TbFe₂B₂ in I4/mmm; r²SCAN; maximum sphere-projected spin moment m$_s$ without 4f moments 1.63 μ_B
ZrCoCuSi2 in I-4m2; r²SCAN; mean Bader effective charge Q$_B$ of Zr 1.61 e; mean Bader effective charge Q$_B$ of Co -0.43 e; mean Bader effective charge Q$_B$ of Cu -0.35 e; mean Bader effective charge Q$_B$ of Si -0.41 e